At the ωB97M(2)//PBE0-D3(BJ) level, the gas-phase reaction In(NEtMe)3 + H2O → In(NEtMe)2(OH) + HNEtMe (remark: not checked against measurements) shows a ΔH_rxn at 298 K of -25.0 kJ/mol.
According to CCSD(T)//PBE0-D3(BJ), the gas-phase reaction AlH(CH3)F → Al(CH3)F + H (remark: not checked against measurements) has a Δ_rH(298 K) of 356.6 kJ/mol.
According to PBE0-D3(BJ), the gas-phase reaction Cu(acac)2 → Cu(acac) + acac (acac: acetylacetonate) (remark: not checked against measurements) has a Δ_rH(298 K) of 305.1 kJ/mol and an entropy change of the reaction at 298 K and 1 bar of 205 J/(mol K).
At the r2SCAN-D4//ωB97X-D3(BJ) level, gas-phase abstraction from ReF6 by atomic hydrogen to form ReF5 and HF (remark: the same calculation in ωB97M-V missed its lab check on transition metals' reaction enthalpies; strong spin-orbit coupling is left out) shows a Δ_rH(298 K) of -137.6 kJ/mol.
According to ωB97M-V//PBE0-D3(BJ), the gas-phase reaction AsH2(NMe2) → AsH3 + MeN=CH2 (remark: not checked against measurements) has a ΔH_rxn at 298 K of 61.5 kJ/mol, a reaction Gibbs free energy at 298 K and 1 bar of 17 kJ/mol, a reaction Gibbs free energy at 500 K and 1 bar of -14 kJ/mol and a reaction Gibbs free energy at 700 K and 1 bar of -43 kJ/mol.
At the ωB97M(2)//PBE0-D3(BJ) level, the gas-phase reaction PH2(hmds) → PH + SiMe3(NHSiMe3) (hmds: bis(trimethylsilyl)amido) (remark: not checked against measurements) shows a ΔH_rxn at 298 K of 201.6 kJ/mol.
According to ωB97M-V//ωB97X-D3(BJ), MoO2Cl2 + HI → MoO2ClI + HCl (gas-phase protonolysis) (remark: this method missed its lab check on transition metals' reaction enthalpies) has a Δ_rH(298 K) of 2.2 kJ/mol, a Gibbs free energy of the products relative to the reactants at 100 °C and 1 bar of 0.7 kJ/mol, a Gibbs free energy of the products relative to the reactants at 200 °C and 1 bar of 0.4 kJ/mol, a Gibbs free energy of the products relative to the reactants at 300 °C and 1 bar of 0.1 kJ/mol and a Gibbs free energy of the products relative to the reactants at 400 °C and 1 bar of -0.2 kJ/mol.
At the PBE0-D3(BJ)//ωB97X-D3(BJ) level, the gas-phase reaction SiCl(CH3)3 + Si(O)(OSiH3)2 → Si(CH3)3(OSiCl(OSiH3)2) (second reactant: a molecular model of a silanone, which is an Si=O; surface modeled: silica) (remark: not checked against measurements) shows a Δ_rH(298 K) of -306.0 kJ/mol.
At the ωB97M-V//PBE0-D3(BJ) level, the gas-phase reaction Cu(hfac)2 + NH3 → Cu(NH2)(hfac) + Hhfac (hfac: hexafluoroacetylacetonato) (remark: not checked against measurements) shows a ΔH_rxn at 298 K of 113.0 kJ/mol, a reaction Gibbs free energy at 298 K and 1 bar of 95 kJ/mol, a reaction Gibbs free energy at 500 K and 1 bar of 81 kJ/mol and a reaction Gibbs free energy at 700 K and 1 bar of 66 kJ/mol.
At the ωB97M-V//PBE0-D3(BJ) level, the gas-phase reaction W(NtBu)2(NMe2)2 + NH3 → W(NtBu)2(NH2)(NMe2) + HNMe2 (remark: not checked against measurements) shows a ΔH_rxn at 298 K of 11.1 kJ/mol, a reaction Gibbs free energy at 298 K and 1 bar of 4 kJ/mol, a reaction Gibbs free energy at 500 K and 1 bar of -2 kJ/mol and a reaction Gibbs free energy at 700 K and 1 bar of -9 kJ/mol.
According to PW6B95-D3(BJ)//ωB97X-D3(BJ), the bimolecular gas-phase exchange NiCl2 + Si2H6 → NiHCl + SiH3SiH2Cl (remark: not checked against measurements) has a Δ_rH(298 K) of 63.3 kJ/mol.
According to r2SCAN+rVV10//PBE0-D3(BJ), the gas-phase reaction Co(Me-amd)2 → Co(Me-amd) + Me-amd (Me-amd: N,N'-dimethylacetamidinate) (remark: not checked against measurements; a ground state's spin is unsure) has a Δ_rH(298 K) of 385.7 kJ/mol.
According to ωB97M(2)//PBE0-D3(BJ), the gas-phase reaction Al(hfac)(CH3)2 → Al(CF2C(O)CHC(CF3)O)(CH3) + CH3F (hfac: hexafluoroacetylacetonate) (remark: not checked against measurements) has a Δ_rH(298 K) of 144.0 kJ/mol.
At the ωB97M(2)//PBE0-D3(BJ) level, the gas-phase reaction Al(N(CH3)2)(CH3)2 → Al(N(CH3)2)(CH3) + CH3 (remark: not checked against measurements) shows a Δ_rH(298 K) of 354.4 kJ/mol.
According to PBE0-D3(BJ), the gas-phase reaction Co(EtCp)2 → Co + [CH3][CH2][C]1[CH][CH][CH]([CH]2[CH][CH][CH][C]2[CH2][CH3])[CH]1 (remark: not checked against measurements; a ground state's spin is unsure) has a Δ_rH(298 K) of 391.8 kJ/mol and an entropy change of the reaction at 298 K and 1 bar of 156 J/(mol K).
According to PW6B95-D3(BJ)//ωB97X-D3(BJ), the gas-phase oxidative addition IrCp(CO) + H2O → IrHCp(OH)(CO) (remark: the same calculation in ωB97M-V missed its lab check on transition metals' reaction enthalpies; strong spin-orbit coupling is left out) has a Δ_rH(298 K) of -119.4 kJ/mol.
At the PBE0-D3(BJ)//ωB97X-D3(BJ) level, RuF5 + N2H4 → Ru(NH2NH)F4 + HF (gas-phase protonolysis) (remark: the same calculation in ωB97M-V missed its lab check on transition metals' reaction enthalpies; spin-contaminated) shows a Δ_rH(298 K) of -185.1 kJ/mol.
According to PBE0-D3(BJ), the gas-phase reaction Si(NHMe)4 → SiH(NHMe)3 + HN=CH2 (remark: not checked against measurements) has a ΔH_rxn at 298 K of 188.7 kJ/mol and a ΔrS(298 K, 1 bar) of 181 J/(mol K).
According to ωB97M(2)//PBE0-D3(BJ), the gas-phase reaction AlH2(vinyl) → AlH3 + C2H2 (remark: not checked against measurements) has a ΔH_rxn at 298 K of 180.0 kJ/mol.
At the ωB97M(2)//PBE0-D3(BJ) level, the gas-phase reaction HfCl3(OMe) → HfHCl3 + HCHO (remark: not checked against measurements) shows a ΔH_rxn at 298 K of 290.5 kJ/mol.
According to ωB97M-V//PBE0-D3(BJ), the gas-phase reaction TaCl4(NMe2) → TaHCl4 + MeN=CH2 (remark: not checked against measurements) has a ΔH_rxn at 298 K of 205.6 kJ/mol, a reaction Gibbs free energy at 298 K and 1 bar of 157 kJ/mol, a reaction Gibbs free energy at 500 K and 1 bar of 122 kJ/mol and a reaction Gibbs free energy at 700 K and 1 bar of 89 kJ/mol.
According to rev-vdW-DF2//PBE0-D3(BJ), the gas-phase reaction Al(CH2CHCH2)(N(CH3)2)2 → Al(CH2CHCH2)(N(CH3)2) + N(CH3)2 (remark: not checked against measurements) has a Δ_rH(298 K) of 348.4 kJ/mol.
According to ωB97M(2)//PBE0-D3(BJ), the gas-phase reaction SnCl3(NEtMe) → SnCl3(NHMe) + C2H4 (remark: not checked against measurements) has a ΔH_rxn at 298 K of 85.2 kJ/mol.
According to ωB97M(2)//PBE0-D3(BJ), the gas-phase reaction tmeda → CH3N(CH3)CH2CH2 + N(CH3)2 (tmeda: tetramethylethylenediamine) (remark: not checked against measurements) has a Δ_rH(298 K) of 331.0 kJ/mol.